Simulation summary

We ran r2SCAN on rutile tantalum dioxide and found that its formation energy per atom is -2.8 eV atom⁻¹.
We ran r2SCAN+rVV10 on KBa$_{2}$SbS$_{4}$ (Cm) and found that its formation energy per atom is -1.7 eV atom⁻¹.
We ran r2SCAN on antiperovskite FeNi$_{3}$N and found that its formation energy per atom is 0.1 eV atom⁻¹.
When Pr$_{2}$MgAu$_{5}$Zn$_{2}$ (R$\bar{3}$m) is calculated with r2SCAN, the formation energy per atom is -0.6 eV atom⁻¹.
We ran r2SCAN on YCd$_{2}$Sn (P4/mmm) and found that its formation energy per atom is -0.5 eV atom⁻¹.
We ran PBE0 on LiAlF$_{4}$ (lithium tetrafluoroaluminate) (Cccm) and found that its formation energy per atom is -3.5 eV atom⁻¹.
We ran PBEsol on Li2PdP2 (I41/amd) and found that its formation energy per atom is -0.5 eV atom⁻¹.
We ran r2SCAN+rVV10 on K$_{2}$PdS$_{2}$ (Immm) and found that its formation energy per atom is -1.1 eV atom⁻¹.
When MoPN (Cmc21) is calculated with r2SCAN, the formation energy per atom is -0.5 eV atom⁻¹.
When 12R-PbI2 (R-3m) is calculated with rev-vdW-DF2, the formation energy per atom is -0.6 eV atom⁻¹. In experiments on PbI2 (P-3m1), the formation enthalpy is -175 kJ/mol (298 K).
We ran HSE06 on NaHf$_{2}$N$_{3}$ (I4/mmm) and found that its formation energy per atom is -1.4 eV atom⁻¹.
When InI (indium(I) iodide) (Pm$\bar{3}$m) (without spin polarization) is calculated with r2SCAN+rVV10, the formation energy per atom is -0.5 eV atom⁻¹. When InI (Cmcm) is measured, the formation enthalpy is -116 kJ/mol, or -0.601 eV/atom (298 K).
We ran r2SCAN on LiScH (P4/nmm) and found that its formation energy per atom is -0.3 eV atom⁻¹.
We ran r2SCAN on PaGa$_{3}$ (Pm$\bar{3}$m) and found that its formation energy per atom is -0.4 eV atom⁻¹.
We ran r2SCAN on ScFeB$_{4}$ (Cmmm) and found that its formation energy per atom is -0.6 eV atom⁻¹.
When KGeSiH (Pmn2$_{1}$) is calculated with r2SCAN, the formation energy per atom is -0.2 eV atom⁻¹.
When Li3Pd4Pb (I4/mmm) is calculated with r2SCAN, the formation energy per atom is -0.4 eV atom⁻¹.
We ran r2SCAN on YSi (yttrium monosilicide) (Pnma) and found that its formation energy per atom is -0.6 eV atom⁻¹. Measurements on YSi (Cmcm) find a formation enthalpy of -135 kJ/mol (298 K).
When Na$_{3}$Li$_{5}$Si$_{2}$O$_{8}$ (C2/c) is calculated with r2SCAN, the formation energy per atom is -2.5 eV atom⁻¹.
We ran r2SCAN on Li4RhH4 (I4/m) and found that its formation energy per atom is -0.5 eV atom⁻¹.
We ran r2SCAN+rVV10 on Pb$_{2}$(CO$_{3}$)F$_{2}$ (C2) and found that its formation energy per atom is -1.9 eV atom⁻¹.
When PbGe$_{4}$Se$_{5}$ (R3m) is calculated with r2SCAN+rVV10, the formation energy per atom is -0.3 eV atom⁻¹.
We ran r2SCAN on RhH (rhodium monohydride) (F$\bar{4}$3m) and found that its formation energy per atom is 0.1 eV atom⁻¹.
We ran PBEsol on C49 zirconium disilicide and found that its formation energy per atom is -0.8 eV atom⁻¹. As measured, ZrSi2 (Cmcm) has a formation enthalpy of -159 kJ/mol (C49, 298 K).
We ran r2SCAN on MgZnNBr (Pmma) and found that its formation energy per atom is -0.9 eV atom⁻¹.
When BeGa$_{2}$O$_{4}$ (R$\bar{3}$) is calculated with r2SCAN, the formation energy per atom is -2.3 eV atom⁻¹.
We ran r2SCAN on Mg$_{2}$Ga (P$\bar{6}$2m) and found that its formation energy per atom is -0.2 eV atom⁻¹. In the lab, Mg2Ga (P-62c) shows a formation enthalpy of -0.0941 eV/atom (derived from measured fusion and liquid mixing enthalpies, fusion and mixing calorimetry).
We ran r2SCAN on LuNiGe$_{2}$Si (Cmmm) and found that its formation energy per atom is -0.6 eV atom⁻¹.
We ran r2SCAN+rVV10 on LiMnSb (P4/nmm) and found that its formation energy per atom is -0.5 eV atom⁻¹.
We ran r2SCAN on LaLuHgCd (F$\bar{4}$3m) and found that its formation energy per atom is -0.4 eV atom⁻¹.
When 1T-tantalum(IV) sulfide is calculated with vdW-DF-cx, the formation energy per atom is -1.1 eV atom⁻¹. When TaS2 (hexagonal) is measured, the formation enthalpy is -354 kJ/mol (298 K).
When Ca$_{2}$Fe$_{2}$N$_{3}$ (C2/m) is calculated with r2SCAN, the formation energy per atom is -0.7 eV atom⁻¹.